Simulation summary

InGaZnO4 in the amorphous phase, O atom (neighbours Zn at 1.87 Å (which has 4 O), Zn at 1.87 Å (3 O), In at 2.05 Å (5 O); 2.54 Å from the defect) at an O vacancy (charge +2; the missing O was bonded to 1 In, 1 Ga and 1 Zn; nearest metals In at 2.1 Å, Zn at 2.2 Å, Ga at 2.4 Å, Zn at 2.9 Å and Zn at 3.0 Å)
functional: DFT (r2SCAN)
remark: such values missed their lab check; a learned potential made the glass
NQCC C_Q for ¹⁷O: 5.20 MHz
quadrupolar asymmetry parameter η_Q: 0.26